DFT results

Ti12CO3N2 (Cmm2, orthorhombic) (at 2.5 GPa) was studied in HSE06, where its mean density of states in a window of roughly ±0.4 eV centred on EF equals 0.364 states/eV per atom.